Task: estimate the r²SCAN result for Na₄AuIBrCl (P2/m, No. 10) (+0.8% strain applied along the [001] axis) (remark: without LO-TO splitting).
Answer: ω_max(Γ) 197 cm⁻¹

Q: What does HISS give for CsCl-type RuSi (Pm3̄m, No. 221) ([110], [001] shear strain component = +3.38%) (remark: without LO-TO splitting)?
A: The ω_max(Γ) is 281 cm⁻¹.

Task: estimate the WC result for NaLiAu2F8 (C2/m) (+3.6% biaxial strain in the (001) plane) (remark: without LO-TO splitting).
Answer: ω_max(Γ) 576 cm⁻¹

Task: estimate the HISS result for Ti₂Au (I4/mmm, No. 139) (remark: without LO-TO splitting).
Answer: ω_max(Γ) 332 cm⁻¹

Q: What does r²SCAN give for fct CoPt (+2.4% strain applied along the [110] axis) (remark: without LO-TO splitting)?
A: The ω_max(Γ) is 215 cm⁻¹.

Q: What does PET-MAD-S 1.6+D3(BJ) (machine-learned potential) give for LaHBrI (P6₃mc, No. 186) (remark: without LO-TO splitting)?
A: The ω_max(Γ) is 881 cm⁻¹.

Task: estimate the SevenNet-l3i5+D3(BJ) (machine-learned potential) result for CaCd₂ZnTe₄ (R3m, No. 160) (remark: without LO-TO splitting).
Answer: ω_max(Γ) 228 cm⁻¹

Task: estimate the PET-OMAD-S (machine-learned potential) result for Hf₂Ti₂O (P4/mmm, No. 123) (remark: without LO-TO splitting).
Answer: ω_max(Γ) 496 cm⁻¹

Task: estimate the r²SCAN result for Rb₂MnCl₅Br (I4mm, No. 107) (remark: without LO-TO splitting).
Answer: ω_max(Γ) 342 cm⁻¹

Task: estimate the GGA-PBEsol result for TiHf₂Ga (P4/mmm, No. 123) (remark: without LO-TO splitting).
Answer: ω_max(Γ) 216 cm⁻¹

Q: What does r²SCAN give for La₂MnCoSi₆ (Amm2, No. 38) (biaxial ε∥ = -1.5%, (001) plane) (remark: without LO-TO splitting)?
A: The ω_max(Γ) is 392 cm⁻¹.

Task: estimate the r²SCAN result for LaAu₅F₈ (I4̄m2, No. 119) (remark: without LO-TO splitting).
Answer: ω_max(Γ) 502 cm⁻¹

Task: estimate the HISS result for MgCd₂Se₃ (Cmc2₁, No. 36) (remark: without LO-TO splitting).
Answer: ω_max(Γ) 283 cm⁻¹

Task: estimate the GGA-PBEsol result for α-SrSiO₃ (C2/c, No. 15) (remark: without LO-TO splitting).
Answer: ω_max(Γ) 1122 cm⁻¹

Q: What does SevenNet-0 (machine-learned potential) give for Nb₁₁Fe (Immm, No. 71) (remark: without LO-TO splitting)?
A: The ω_max(Γ) is 194 cm⁻¹.

Task: estimate the r²SCAN result for TiW₂Co (Imm2, No. 44) (remark: without LO-TO splitting).
Answer: ω_max(Γ) 303 cm⁻¹

Q: What does LDA give for CaMgScIn (F4̄3m, No. 216) (remark: without LO-TO splitting)?
A: The ω_max(Γ) is 235 cm⁻¹.

Q: What does GGA-PBEsol give for HgAlAsSe (R3m, No. 160) (remark: without LO-TO splitting)?
A: The ω_max(Γ) is 344 cm⁻¹.

Task: estimate the MACE-MPA-0 (machine-learned potential) result for CaScCu₂Si₂ (P3̄m1, No. 164) (remark: without LO-TO splitting).
Answer: ω_max(Γ) 280 cm⁻¹

Task: estimate the MACE-MPA-0+D3(BJ) (machine-learned potential) result for Ca₂GaNbO₆ (I4/m, No. 87) (remark: without LO-TO splitting).
Answer: ω_max(Γ) 810 cm⁻¹

Q: What does LDA give for 4H-Ag (biaxial ε∥ = +1%, (0001) plane) (remark: without LO-TO splitting)?
A: The ω_max(Γ) is 193 cm⁻¹.

Q: What does r²SCAN give for SrAuCuSi₂ (I4̄m2, No. 119) (+1.6% strain applied along the [001] axis) (remark: without LO-TO splitting)?
A: The ω_max(Γ) is 343 cm⁻¹.

Q: What does PET-OMat-S+D3(BJ) (machine-learned potential) give for Li₂Ba₂PAs (P6̄m2, No. 187) (remark: without LO-TO splitting)?
A: The ω_max(Γ) is 366 cm⁻¹.

Q: What does HSE12s give for IrAgCu₃ (Cm, No. 8) (remark: without LO-TO splitting)?
A: The ω_max(Γ) is 226 cm⁻¹.